formula & symmetry & system & functional & remark & result \\
\hline
(11-20)-oriented rhombohedral ordered GaP0.6As0.4 surface & R3m & film thickness 7.9 Å & r2SCAN+D4 & doubtful: it includes the strain energy of another functional's geometry & surface energy 0.9 J/m2 \\
hexagonal IrAl3 & P63/mmc & Zn replacing Al (3-fold site), 16.7% Zn doping & LAK & - & density of states within about 0.4 eV of the Fermi level 0.137 states/eV per atom \\
trigonal LiCaP & P31m & Mg replacing Li, site fraction 1/9 & SevenNet-l3i5 (machine-learned potential) & - & substitution energy 0.2 eV \\
ZrTi2Se6 & - & 2D slab & PBEsol & - & work function 5.4 eV \\